Calculated properties

At the ωB97X-D3(BJ) level, gaseous Cu(OEt)⁻ (doublet, anion of: ethoxocopper) shows an interatomic distance d(Cu-O) of 1.892 Å.
At the ωB97X-D3(BJ) level, the gas-phase protolysis Cu(acac)2 + HCOOH → Cu(HCOO)(acac) + Hacac (Hacac: acetylacetone (enol), acac: acetylacetonate) shows a r(Cu–O) of the reacting bond in the first reactant of 1.92 Å, a Mayer bond order (MBO) of the reactive Cu–O bond in the first reactant of 1.16, a q_Hirshfeld(Cu) in the first reactant of 0.65 e, a r(H-O) for the reacting bond of reactant 2 of 0.97 Å and a MBO(H–O) for the reacting bond in the second reactant of 0.95.